With SCAN, we obtain for Ce (#194) (remark: doubtful: it includes the strain energy of another functional's geometry) an energy relative to the face-centred cubic (fcc) structure of 104.4 meV per atom.

With DFT (PBE), we obtain for ordered SrHf₀.₅Ti₀.₅O₃ (#38) a heat of formation of -3.2 eV/atom.